Calculated properties

MgO (magnesium oxide), manganese atom occupying a magnesium lattice site, q = +2, spin state 2S = 3 | r2SCAN | radial distance R of the 6 nearest O atoms from Mn 1.94 Å | force constant k of the Mn–O stretch (6 nearest O atoms) 5.6 eV/Å²